First-principles data

crystal & system & theory & remark & ¹⁷O C_Q [MHz] \\
\hline
InGaZnO$_{4}$ in the amorphous phase & O atom (bonded to 1 In, 1 Ga and 1 Zn; 2.80 Å from the defect) at an O vacancy holding one H (charge -1; as H on metal; the missing O was bonded to 1 In, 1 Ga and 1 Zn; nearest metals In at 1.5 Å, Ga at 1.6 Å, Ga at 2.6 Å, Ga at 3.5 Å and Ga at 3.6 Å) & HSE06 on r2SCAN geometries & such values missed their lab check; a learned potential made the glass; the structure isn't a minimum in HSE06; metals trap two of the electrons, and in HSE06 such forms are almost never as stable as charge +1; the sign means little, as η is near 1 & -4.24 \\